the H interstitial near the amorphous HfO$_{2}$/monolayer WS$_{2}$ interface (monolayer WS$_{2}$, 0.4 Å from interface 2, O CN = 1 at q = +1, Hf CN = 1 at q = -1) was studied in HSE06+D3(BJ) (remark: one site in one model), where its shortest bond length of the H atom, to S, charge state 0 equals 1.401 Å, its q$_{IAO}$(H), charge state 0 equals 0.04 e and its largest atomic Hirshfeld spin population, on W, charge state 0 equals 0.54 μ_B.